monoclinic CdPSeTe₂ (C2/m) / r2SCAN+D3(BJ) / ΔE_f: -0.22 eV per atom
La2RuLi3 (R-3m) / DFT-LDA / ΔE_f: 0.02 eV per atom